r2SCAN shifted to the HSE06 gap gives triclinic Ag1 Cu1 F8 Na2 (P-1) a refractive index at 589 nm (at 49° from c) of 1.39, a refractive index at 589 nm (at 42° from a) of 1.74 and a refractive index at 589 nm (at 41° from c) of 1.77.
r2SCAN+rVV10 shifted to the HSE06 gap gives monoclinic Cl3 N2 Rb4 (C2/c) a refractive index at 589 nm (along b) of 1.56, a refractive index at 589 nm (at 13° from a) of 1.57 and a refractive index at 589 nm (at 17° from c) of 1.63.
r2SCAN shifted to the HSE06 gap predicts that tetragonal Ba3 F2 O5 Tm2 (I4/mmm) has a refractive index at 589 nm (across c) of 1.86 and a refractive index at 589 nm (along c) of 1.84.
r2SCAN+U shifted to the HSE06 gap gives monoclinic Fe4 La3 O12 Y1 (Pm) a refractive index at 589 nm (along b) of 2.29, a refractive index at 589 nm (at 26° from c) of 2.31 and a refractive index at 589 nm (at 27° from a) of 2.32.
r2SCAN+rVV10 shifted to the HSE06 gap gives IrV2S6 (P-1) a refractive index at 589 nm (at 35° from b) of 3.24, a refractive index at 589 nm (at 28° from a) of 4.26 and a refractive index at 589 nm (at 53° from c) of 4.41.
r2SCAN+rVV10 shifted to the HSE06 gap predicts that monoclinic Ho2 K2 S6 U1 (C2/m) has a refractive index at 589 nm (perpendicular to the ab plane) of 2.01, a refractive index at 589 nm (at 3° from a) of 2.19 and a refractive index at 589 nm (at 3° from b) of 2.19.
r2SCAN+rVV10 shifted to the HSE06 gap gives monoclinic C4H4ClN3 (P21/c) a refractive index at 589 nm (perpendicular to the bc plane) of 1.58, a refractive index at 589 nm (along b) of 1.80 and a refractive index at 589 nm (along c) of 2.03.
r2SCAN+rVV10 shifted to the HSE06 gap gives monoclinic Br8 La1 Pb2 Tl1 (P2/m) a refractive index at 589 nm (at 24° from c) of 2.11, a refractive index at 589 nm (at 25° from a) of 2.14 and a refractive index at 589 nm (along b) of 2.17.
r2SCAN shifted to the HSE06 gap + SOC gives monoclinic F4 I1 Tl5 (C2/m) a refractive index at 589 nm (along b) of 2.38, a refractive index at 589 nm (at 13° from a) of 2.53 and a refractive index at 589 nm (at 15° from c) of 2.71.
r2SCAN+rVV10 shifted to the HSE06 gap predicts that monoclinic Ag3 Br2 Cl6 Ta1 (C2/m) has a refractive index at 589 nm (along c) of 2.30, a refractive index at 589 nm (along b) of 2.60 and a refractive index at 589 nm (perpendicular to the bc plane) of 2.92.
r2SCAN shifted to the HSE06 gap predicts that monoclinic Ag1 O7 P2 Sr1 (P21/c) has a refractive index at 589 nm (perpendicular to the bc plane) of 1.74, a refractive index at 589 nm (along c) of 2.02 and a refractive index at 589 nm (along b) of 2.05.
r2SCAN+U shifted to the HSE06 gap predicts that wolframite-type nickel(II) molybdate has a refractive index at 589 nm (along b) of 2.47, a refractive index at 589 nm (at 27° from c) of 2.66 and a refractive index at 589 nm (at 28° from a) of 2.69.
r2SCAN shifted to the HSE06 gap gives CsRbOsF6 (P312) a refractive index at 589 nm (across c) of 1.46 and a refractive index at 589 nm (along c) of 1.45.
r2SCAN+rVV10 shifted to the HSE06 gap gives orthorhombic Lu1 Pm1 Se3 (Cmcm) a refractive index at 589 nm (along a) of 3.25, a refractive index at 589 nm (along b) of 3.08 and a refractive index at 589 nm (along c) of 3.02.
r2SCAN shifted to the HSE06 gap predicts that tetragonal Ag1 F1 La1 Sb1 (P4/nmm) has a refractive index at 589 nm (across c) of 4.18 and a refractive index at 589 nm (along c) of 4.88.
r2SCAN+rVV10 shifted to the HSE06 gap predicts that monoclinic F8 Sn2 Zr1 (C2/m) has a refractive index at 589 nm (at 4° from c) of 1.85, a refractive index at 589 nm (along b) of 1.86 and a refractive index at 589 nm (nearly perpendicular to the bc plane) of 1.88.
r2SCAN shifted to the HSE06 gap predicts that trigonal Ba1 Cu1 O6 Te1 (P312) has a refractive index at 589 nm (across c) of 3.15 and a refractive index at 589 nm (along c) of 2.44.
r2SCAN+rVV10 shifted to the HSE06 gap gives trigonal Cl6 K1 Tc1 Tl1 (P-31c) a refractive index at 589 nm (across c) of 2.08 and a refractive index at 589 nm (along c) of 2.07.
r2SCAN shifted to the HSE06 gap gives Ho3GaO6 (Cmc21) a refractive index at 589 nm (along a) of 1.93, a refractive index at 589 nm (along b) of 1.93 and a refractive index at 589 nm (along c) of 1.96.
r2SCAN shifted to the HSE06 gap predicts that CsRuTeO6 (Imma) has a refractive index at 589 nm (along a) of 3.31, a refractive index at 589 nm (along b) of 2.37 and a refractive index at 589 nm (along c) of 2.54.
r2SCAN shifted to the HSE06 gap gives monoclinic Ac1 O6 Pa1 Sr2 (P21/c) a refractive index at 589 nm (nearly perpendicular to the ab plane) of 1.90, a refractive index at 589 nm (along b) of 1.92 and a refractive index at 589 nm (at 6° from a) of 1.93.
r2SCAN+rVV10 shifted to the HSE06 gap predicts that monoclinic B1 F4 Hg1 In1 (C2/m) has a refractive index at 589 nm (at 26° from a) of 1.92, a refractive index at 589 nm (along b) of 3.18 and a refractive index at 589 nm (at 51° from c) of 3.62.
r2SCAN shifted to the HSE06 gap predicts that scheelite-type sodium metaperiodate has a refractive index at 589 nm (across c) of 1.86 and a refractive index at 589 nm (along c) of 1.84. When NaIO4 (I41/a) is measured, the refractive index is 1.705 (H0_4, tetragonal, at 589 nm, in the basal plane) and the refractive index is 1.743 (H0_4, tetragonal, at 589 nm, along c).
r2SCAN shifted to the HSE06 gap predicts that orthorhombic Al2 As6 Ca5 (Pbam) has a refractive index at 589 nm (along a) of 3.29, a refractive index at 589 nm (along b) of 3.65 and a refractive index at 589 nm (along c) of 3.37.
r2SCAN+rVV10 shifted to the HSE06 gap predicts that triclinic C24H22Cl2N4O6 (P-1) has a refractive index at 589 nm (at 28° from a) of 1.69, a refractive index at 589 nm (at 4° from c) of 1.88 and a refractive index at 589 nm (at 16° from b) of 2.17.
r2SCAN shifted to the HSE06 gap predicts that tetragonal indium(II) sulfide (InS) (I4/mmm) has a refractive index at 589 nm (across c) of 3.79 and a refractive index at 589 nm (along c) of 4.20.
r2SCAN+rVV10 shifted to the HSE06 gap predicts that tetragonal Ba1 In2 Te4 (P4/nbm) has a refractive index at 589 nm (across c) of 3.08 and a refractive index at 589 nm (along c) of 3.47.
r2SCAN shifted to the HSE06 gap gives SrLaCuRuO6 (Pc) a refractive index at 589 nm (nearly perpendicular to the ab plane) of 2.78, a refractive index at 589 nm (at 3° from a) of 2.96 and a refractive index at 589 nm (along b) of 3.04.
r2SCAN+U shifted to the HSE06 gap predicts that tetragonal Al1 Co1 Ga1 O4 (P4122) has a refractive index at 589 nm (across c) of 1.89 and a refractive index at 589 nm (along c) of 1.91.
r2SCAN shifted to the HSE06 gap gives monoclinic Au1 O8 Rb1 Se2 (C2/m) a refractive index at 589 nm (at 29° from c) of 1.73, a refractive index at 589 nm (along b) of 1.97 and a refractive index at 589 nm (at 56° from a) of 2.01.
r2SCAN+rVV10 shifted to the HSE06 gap predicts that C14H12Br2O6Zn (C2/c) has a refractive index at 589 nm (along b) of 1.82, a refractive index at 589 nm (at 44° from a) of 1.84 and a refractive index at 589 nm (at 29° from c) of 1.87.
r2SCAN shifted to the HSE06 gap gives triclinic Am2 Cu1 O14 S2 Te2 (P-1) a refractive index at 589 nm (at 33° from b) of 1.79, a refractive index at 589 nm (at 51° from c) of 1.88 and a refractive index at 589 nm (at 26° from a) of 1.90.